Computed values

Calculations on monoclinic rubidium hydrogen selenide (space group P2_1/m) with r2SCAN+rVV10 yield a dn_avg/dP of 42.66 10⁻³ per GPa, a max. AOFM for longitudinal acoustic waves of 50.97 10⁻¹⁵ s³/kg and a largest Brillouin scattering figure of merit n⁷p²/ρv of 346.5 10⁻⁹ m² s/kg.
With DFT (r2SCAN), we obtain for RbZnAsO4 (space group P21) a dn_avg/dP of 10.17 10⁻³ per GPa, a maximum stress-optic coefficient of 11.63 per TPa, a max. AOFM for longitudinal acoustic waves of 7.38 10⁻¹⁵ s³/kg and a largest Brillouin scattering figure of merit n⁷p²/ρv of 126.8 10⁻⁹ m² s/kg.
With r2SCAN+rVV10, we obtain for tetragonal potassium tetrachloroiodate (space group I4/mcm) a dn_avg/dP of 50.58 10⁻³ per GPa, a maximum stress-optic coefficient of 78.1 per TPa, a max. AOFM for longitudinal acoustic waves of 192.33 10⁻¹⁵ s³/kg and a largest Brillouin scattering figure of merit n⁷p²/ρv of 1131.2 10⁻⁹ m² s/kg.
Calculations on RbCl (space group Pm-3m) with DFT (r2SCAN) yield a dn_avg/dP of 19.42 10⁻³ per GPa, a maximum stress-optic coefficient of 7.75 per TPa, a max. AOFM for longitudinal acoustic waves of 9.18 10⁻¹⁵ s³/kg and a largest Brillouin scattering figure of merit n⁷p²/ρv of 120 10⁻⁹ m² s/kg.
Calculations on double perovskite cesium sodium indium chloride with r2SCAN+rVV10 yield a dn_avg/dP of 17.85 10⁻³ per GPa, a maximum stress-optic coefficient of 5.99 per TPa, a max. AOFM for longitudinal acoustic waves of 8.30 10⁻¹⁵ s³/kg and a largest Brillouin scattering figure of merit n⁷p²/ρv of 124.4 10⁻⁹ m² s/kg.
With r2SCAN+rVV10, we obtain for orthorhombic KBaInBr4 (space group I2_12_12_1) a dn_avg/dP of 31.47 10⁻³ per GPa, a maximum stress-optic coefficient of 18 per TPa, a max. AOFM for longitudinal acoustic waves of 36.64 10⁻¹⁵ s³/kg and a largest Brillouin scattering figure of merit n⁷p²/ρv of 530.1 10⁻⁹ m² s/kg.
Calculations on rhombohedral cesium dichloroiodide (space group R-3m) with r2SCAN+rVV10 yield a dn_avg/dP of 49.10 10⁻³ per GPa, a maximum stress-optic coefficient of 33.25 per TPa, a max. AOFM for longitudinal acoustic waves of 71.12 10⁻¹⁵ s³/kg and a largest Brillouin scattering figure of merit n⁷p²/ρv of 925 10⁻⁹ m² s/kg.
Calculations on orthorhombic cesium dichlorobromide (space group Pnma) with r2SCAN+rVV10 yield a dn_avg/dP of 55.43 10⁻³ per GPa, a maximum stress-optic coefficient of 134.5 per TPa, a max. AOFM for longitudinal acoustic waves of 146.21 10⁻¹⁵ s³/kg and a largest Brillouin scattering figure of merit n⁷p²/ρv of 1635.7 10⁻⁹ m² s/kg.
Calculations on rhombohedral LiGeBr3 (space group R-3) with r2SCAN+rVV10 yield a dn_avg/dP of 130.70 10⁻³ per GPa, a maximum stress-optic coefficient of 82.57 per TPa, a max. AOFM for longitudinal acoustic waves of 436.8 10⁻¹⁵ s³/kg and a largest Brillouin scattering figure of merit n⁷p²/ρv of 5357.7 10⁻⁹ m² s/kg.
With r2SCAN+rVV10, we obtain for tetragonal lithium zinc thiophosphate (space group I-4) a dn_avg/dP of 20.08 10⁻³ per GPa, a maximum stress-optic coefficient of 41.8 per TPa, a max. AOFM for longitudinal acoustic waves of 20.31 10⁻¹⁵ s³/kg and a largest Brillouin scattering figure of merit n⁷p²/ρv of 813.4 10⁻⁹ m² s/kg.
Calculations on tetragonal niobium oxyphosphate with r2SCAN+rVV10 yield a dn_avg/dP of 9.80 10⁻³ per GPa, a maximum stress-optic coefficient of 8.91 per TPa, a max. AOFM for longitudinal acoustic waves of 24.3 10⁻¹⁵ s³/kg and a largest Brillouin scattering figure of merit n⁷p²/ρv of 448.2 10⁻⁹ m² s/kg.
With DFT (r2SCAN), we obtain for cubic sodium indate (space group Fd-3m) a dn_avg/dP of -2.83 10⁻³ per GPa, a maximum stress-optic coefficient of 3.44 per TPa, a max. AOFM for longitudinal acoustic waves of 1.37 10⁻¹⁵ s³/kg and a largest Brillouin scattering figure of merit n⁷p²/ρv of 7.7 10⁻⁹ m² s/kg.